{"formula": "orthorhombic Sc7Ge2Te2", "sg": "Imm2", "case": "neutral antisite tellurium on the germanium sublattice (Te_Ge), relative to the pure elements, supercell of 33 atoms", "xc": "PET-OMat-S (machine-learned potential)", "formation energy [eV]": -0.02}
{"formula": "MgMn5Se6", "sg": "P-62m", "xc": "PBEsol", "density of states within about 0.4 eV of the Fermi level [states/eV per atom]": 0.481, "spin polarisation near the Fermi level [%]": -27.13, "largest spin moment on one atom [μB]": 4.165}
{"formula": "monoclinic Ga3Ta4Hf4Si", "sg": "P2", "xc": "PBEsol", "longitudinal speed of sound in a polycrystal [km/s]": 4.873, "transverse speed of sound in a polycrystal [km/s]": 2.872, "elastic Debye temperature [K]": 365.4}
{"formula": "La2AgBi", "sg": "P4/mmm", "case": "neutral Bi vacancy, 32-atom cell", "xc": "LDA", "density of states within about 0.4 eV of the Fermi level [states/eV per atom]": 0.932}
{"formula": "rhombohedral ZrHfCS", "sg": "R3m", "case": "neutral antisite zirconium on the hafnium sublattice (Zr_Hf), 28-atom host supercell", "xc": "MS-B86bl", "remark": "doubtful", "density of states within about 0.4 eV of the Fermi level [states/eV per atom]": 0.169}
{"formula": "WCr2", "sg": "P63/mmc", "case": "(10-10) surface, 4.1 Å film", "xc": "PBEsol", "work function [eV]": 4.66}
{"formula": "monoclinic Nb3TaTi4C8", "sg": "C2/m", "case": "neutral niobium vacancy (V_Nb) (site 1 of 2), relative to the pure elements, supercell of 48 atoms", "xc": "r²SCAN-L", "remark": "doubtful: it includes the strain energy of another functional's geometry", "formation energy [eV]": 5.34}
{"formula": "IrBiS", "sg": "Pca21", "case": "Pb substituting for Bi, 1 in 8", "xc": "r2SCAN", "lattice constant a [Å]": 6.197, "lattice constant b [Å]": 6.169, "lattice constant c [Å]": 6.204, "mean distance from the doped site to its 4 nearest neighbours [Å]": 2.716, "change in volume per atom [%]": -0.137}
{"formula": "monoclinic TaLi2O3", "sg": "C2/m", "xc": "LAK", "calculated smallest direct gap [eV]": 1.371}
{"formula": "Zn2MgO3", "case": "(10-10) surface slab, approximately 10 Å thick, {211} in cubic notation", "xc": "HSE06+D3(BJ)", "calculated band gap [eV]": 1.06}
{"formula": "C15 Co2Nb", "xc": "LDA", "density of states within about 0.4 eV of the Fermi level [states/eV per atom]": 1.524}
{"formula": "Nb2Cu", "case": "(101) film, about 8 Å thick, with Ag for the outermost Cu", "xc": "r2SCAN", "density of states within about 0.2 eV of the Fermi level [states/eV per atom]": 1.095}